Simulation summary

compound; symmetry; case; method; remark; result
Mg2BaSb2; I4/mmm; V_Sb⁰, 45-atom supercell; r2SCANh; -; "computed maximum gap around the Fermi energy 0.722 eV; total spin moment ms of the cell 1 Bohr magnetons; largest single-site spin moment (m_max) 0.014 Bohr magnetons"
Bi2Ag2Ba; P4/nmm; -; r²SCAN; -; near-Fermi-level density of states (DOS, window half-width ≈ 0.2 eV) 0.315 states/eV per atom
Ta2FeS6; C2/m; V_Ta⁰, 27-atom cell, μi = μi(pure element); rVV10; -; formation enthalpy 5.5 eV
Ac2Cu2O2SeS; Imma; -; PBEsol; -; E_form -2.1 eV per atom
SnAu2In2; P-3m1; (10-10) surface plane, film thickness 11.9 Å; r2SCAN+SOC; -; near-Fermi-level density of states (DOS, window half-width ≈ 0.2 eV) 0.436 states/eV per atom
T′-lanthanum copper oxide; -; -; HISS; -; near-Fermi-level density of states (DOS, window half-width ≈ 0.4 eV) 0.091 states/eV per atom
Ga5N2As2Sb; R3m; Si_As (site 1 of 2), substitution level 1/8; r²SCAN; -; computed E_LUMO − E_HOMO 0.000 eV
W5Nb2; R-3m; (0001) surface plane, film thickness 12.9 Å; r²SCAN; -; near-Fermi-level density of states (DOS, window half-width ≈ 0.2 eV) 0.633 states/eV per atom
BiTeSe4; P-1; sheet, 1 layer thick; rVV10; -; energy of cleavage 0.5 J/m^2
In4Au3AgNb4; Imm2; -; PET-OMat-S (machine-learned potential); -; E_form 0.0 eV per atom
strontium thioaluminate; Cccm; V_Al⁰, 28-atom supercell; r²SCAN; -; "total spin moment ms of the cell 1 Bohr magnetons; largest single-site spin moment (m_max) 0.259 Bohr magnetons"
CoC4N2H4Cl2; -; V_C⁰ in a sheet, 26-atom supercell; r²SCAN; -; "total spin moment ms of the cell 6 Bohr magnetons; largest single-site spin moment (m_max) 2.619 Bohr magnetons"
PdSrSi; P213; (001) surface plane, film thickness 9.7 Å; HSE06; -; near-Fermi-level density of states (DOS, window half-width ≈ 0.2 eV) 0.484 states/eV per atom
ZrLaGe; I4/mmm; V_Zr⁰, 30-atom cell, μi = μi(pure element); HSE06; doubtful: it includes the strain energy of another functional's geometry; formation enthalpy 1.3 eV
Zn2Cu2PdTi2; R-3m; -; HISS; -; magnetic moment 0.2 Bohr magnetons per atom
Au3Pt; P-6m2; (11-20) surface plane, film thickness 8.4 Å; SCAN+rVV10; -; workfunction 5.2 eV
FePt5Zn4; P4/mmm; -; MACE-MPA-0 (machine-learned potential); -; E_form -0.5 eV per atom
ordered Mg0.25Cd0.25Hg0.5Te; R3m; (11-20) surface plane, film thickness 11.5 Å; WC; -; valence band maximum below the vacuum level 5.1 eV
InTi3; -; (001) film, thickness ≈ 10 Å, indexed as {10-10} in the underlying hexagonal cell, Ga substituted for the outermost In; LDA; -; workfunction 4.1 eV
Cu2Au7; P-31m; Pt_Au (next to 6 Au and 6 Cu), substitution level 1/21; r2SCAN+SOC; doubtful; near-Fermi-level density of states (DOS, window half-width ≈ 0.4 eV) 0.259 states/eV per atom
Sc4CNSe2; P2/m; -; r²SCAN; -; near-Fermi-level density of states (DOS, window half-width ≈ 0.4 eV) 0.283 states/eV per atom
IrAg2Zn6; C2/m; -; r²SCAN; -; mean interatomic distance between silver and its 12 nearest neighbouring atoms 2.783 angstrom
HfCo2Si2; I4/mmm; Ir_Hf, 11.1% Ir-doped; MVS; -; near-Fermi-level density of states (DOS, window half-width ≈ 0.4 eV) 0.571 states/eV per atom
Ag3Au13; Amm2; Ag_Au⁰ (site 7 of 7), Au-rich environment, 32 atoms per supercell; PBEsol; -; formation enthalpy 0.1 eV
Ag2BaBSe4; I-42m; -; PBEsol; -; E_form -0.6 eV per atom
Sn3Pt2S10; C2/m; sheet, 2 layers; HISS; -; computed E_gap 2.7 eV
β-InSe; P63/mmc; Al substituting for In, 1 in 16; rVV10; -; energy of substitution -0.5 eV
RuZr4; I4/m; (100) surface plane, film thickness 11.7 Å; v2-sregTM; -; workfunction 3.7 eV
Nb2Ta6Ti; P-3m1; (11-20) surface plane, film thickness 9.2 Å; r²SCAN; -; "average distance from each atom to its closest neighbor 2.745 angstrom; slab thickness between the outermost nuclei 6.829 angstrom; smallest interatomic separation 2.714 angstrom"
SnVS2Se2; P-3m1; Sb_Sn, substitution level 1/4; r2SCAN+rVV10; doubtful: it includes the strain energy of another functional's geometry; energy of substitution 1.2 eV
Al2SiO5; Cmcm; -; HSE06; -; conduction-band effective mass 0.41 m0
HfScSb; P4/nmm; Sc_i⁰, 24-atom supercell; HSE06; -; near-Fermi-level density of states (DOS, window half-width ≈ 0.4 eV) 0.636 states/eV per atom